Calculated properties

Task: estimate the PBEsol result for the (0001) surface plane of low quartz (silica) (12.7 Å film).
Answer: IP 8.37 eV
As measured, SiO2 (amorphous) has an ionisation energy of 9.4 eV.

Q: What does RPBE give for Si substituting for C in a sheet of C (3.12% Si) (remark: doubtful)?
A: The IP is 4.39 eV.